DFT results

formula & space group & system & method & electronic DOS in a window of about ±0.4 eV centered on the Fermi energy [states/eV per atom] \\
\hline
In$_5$GaN$_4$Sb$_2$ & Cm & As$_\text{N}$ (site 3 of 4), doped with 12.5% arsenic & LDA & 0.172 \\
rock-salt YSe & Fm-3m & - & LDA & 0.463 \\